First-principles data

interfacial Ge dangling bond (Si₂Ge back-bonds) at SiO₂ on unstrained Si₀.₇₅Ge₀.₂₅(001), 1.4 Å into the Si0.75Ge0.25 from interface 1, total charge 0, reaction: Ge• + H2O → Ge-OH + H by r2SCAN+rVV10 (remark: one path at one site in one model; the released atom ends up bonded, not free; more than one step, with one saddle converged; not checked against measurements) -> ΔETS vs. DB⁰ + H₂O(g) 1.51 eV